* Zr<sub>3</sub>VC<sub>4</sub> (Pm-3m, cubic), point defect Mo<sub>V</sub>, 1 in 4: TPSS average DOS within approximately ±0.4 eV of the Fermi level 0.386 states/eV per atom
* W2HfMoS4Se4 (Pm), sheet, 1 layer: PBE+D3(BJ) cleavage energy 0.57 J/m2
* Ba<sub>2</sub>Sr<sub>3</sub>CdO<sub>6</sub> (Pmm2, orthorhombic): SevenNet-l3i5 (machine-learned potential) cell volume per atom 18.4 Å3/atom
* α-Zr (P6<sub>3</sub>/mmc, hexagonal): AM05 average DOS within approximately ±0.4 eV of the Fermi level 1.054 states/eV per atom
* SnGe4SeTe4 (R3m), (11-20) surface, 4.2 Å film: LDA (remark: doubtful: it includes the strain energy of another functional's geometry) E<sub>surf</sub> 0.40 J/m2
* TaWCN (Cm, monoclinic): r²SCAN+rVV10 (remark: doubtful: it includes the strain energy of another functional's geometry) formation energy -0.74 eV/atom
* (0 0 1)-oriented GeSiO<sub>4</sub> surface (P2<sub>1</sub>/c, monoclinic), 4.7 Å film: HSE06@PBE VBM depth below vacuum 9.59 eV
* WRe<sub>2</sub> (P-3m1, trigonal), neutral point defect H<sub>i</sub>, 24-atom cell: r2SCAN average DOS within approximately ±0.4 eV of the Fermi level 0.758 states/eV per atom